DFT results

r2SCAN meta-GGA gives hexagonal tantalum nitride TaN (P-6m2) (WC-type, uniaxial tension along [2-1-13], other stress components relaxed) a d(Ta–N) of the most stretched bond at tensile strain ε = 12.5% of 2.471 angstrom.